Calculated properties

r2SCAN meta-GGA run on BeNi3Fe5Ti3Sc12 (R3m, no. 160) finished: crystal density = 4.54 g/cc, cohesive energy = 4.48 eV per atom, density of states at the Fermi level = 0.801 per eV per atom
r2SCAN meta-GGA run on ZrRh2O5 (C2/c, no. 15) finished: formation energy from the elements = -1.8 eV per atom
r2SCAN meta-GGA run on VTiTbN4 (R3m, no. 160) (remark: 4f moments left out) finished: magnetic moment = 0.0 μB/atom
r2SCAN meta-GGA run on SnHfBaTe5 (P1, no. 1) finished: average volume per atom = 37 Å³ per atom
r2SCAN+U run on TiAu2Cu2O4 (P2/m, no. 10) (remark: the magnetic order is undecided) finished: largest atom-resolved magnetic moment = 0.69 μB, saturation magnetization = 0.00 T, Fermi-level spin polarization magnitude = 0.00 %, ferromagnetic stabilization energy relative to the lowest competing magnetic order = -4 meV per magnetic atom
r2SCAN+rVV10 run on Bi3Cu (P-3, no. 147) finished: formation energy from the elements = 0.1 eV per atom
r2SCAN+U+rVV10 run on Mo3Ni2Cl14 (C2/m, no. 12) finished: crystal density = 3.40 g/cc, E_hull (compound itself excluded from the hull) = 14 meV/atom
r2SCAN meta-GGA run on SrAg2F4 (I4/mmm) finished: calculated E_g^dir = 0.77 eV, calculated band-gap energy (incl. SOC) = 0.62 eV
r2SCAN meta-GGA run on TiGeRuO6 (Cmm2) finished: average volume per atom = 10 Å³ per atom
r2SCAN+rVV10 run on Co2Te3 (P-31c, no. 163) finished: K_0 = 72 GPa
r2SCAN meta-GGA run on (01-12) V2TiN3 surface (P-3m1, no. 164) finished: γ_surf = 1.4 J/m^2
r2SCAN meta-GGA run on Co4Fe3 (R-3, no. 148) finished: average volume per atom = 11 Å³ per atom
r2SCAN meta-GGA run on AuPd2Mn5 (P4/mmm, no. 123) finished: magnetic moment = 0.0 μB/atom
r2SCAN meta-GGA run on Ga2PdCo2 (Immm, no. 71) finished: magnetic moment = 0.6 μB/atom
r2SCAN+DMFT at 600 K with a fixed double counting run on ZnFe2MgGe2 (P4/nmm, no. 129), double counting: fixed, bands: r2scan, kelvin: 600 finished: minimum of the magnetic-ion character at the VBM and at the CBM (DMFT, 0 if gapless or if the gap is set by a wide band) = 0.00 %
r2SCAN+U run on Ni2MnGeO6 (P-1) finished: crystal density = 5.51 g/cc, E_hull (compound itself excluded from the hull) = 68 meV/atom
r2SCAN meta-GGA run on Ti6C2N (P42/mnm) finished: crystal density = 4.68 g/cc, E_hull (compound itself excluded from the hull) = 4 meV/atom, cohesive energy = 6.33 eV per atom, density of states at the Fermi level = 0.57 per eV per atom
r2SCAN meta-GGA run on (101) Al3Tb6Sb surface (Pmc21, no. 26) finished: γ_surf = 1.1 J/m^2
r2SCAN+U run on In2NiGeO6 (R3, no. 146) (remark: the magnetic order is undecided) finished: largest atom-resolved magnetic moment = 1.70 μB, saturation magnetization = 0.21 T, ferromagnetic stabilization energy relative to the lowest competing magnetic order = 0.0 meV per magnetic atom
r2SCAN meta-GGA run on YPdRuO5 (P2/m) finished: largest atom-resolved magnetic moment = 1.01 μB, saturation magnetization = 0.00 T, ferromagnetic stabilization energy relative to the lowest competing magnetic order = -36 meV per magnetic atom
r2SCAN meta-GGA run on CrYC2 (P63/mmc, no. 194) finished: average volume per atom = 12 Å³ per atom
r2SCAN+rVV10 run on RhCo2Sb3 (P63/mcm, no. 193) finished: formation energy from the elements = -0.2 eV per atom
vdW-DF-cx run on Co2Nb (Immm, no. 71) finished: crystal density = 9.25 g/cc, E_hull (compound itself excluded from the hull) = 184 meV/atom, density of states at the Fermi level = 1.37 per eV per atom
r2SCAN meta-GGA run on V2PtSnSb2 (Cmcm) finished: K_0 = 97 GPa